Compound, System, Theory, ⟨Al–C⟩ [Å], ⟨Al–N⟩ [Å], Closest intermolecular H···H contact [Å], Shortest intermolecular C···H distance [Å], Shortest intermolecular N···H distance [Å], Shortest intermolecular Al···C distance [Å]
solid Al(C9H22N3Si)(Me)2 (C9H22N3Si has SMILES [CH2-][Si](C)(C)C1N(C)CN(C)CN1C), 4 formula units per primitive cell of the P21/c molecular crystal, rev-vdW-DF2, 1.995, 2.077, 2.18, 2.84, 2.74, 4.10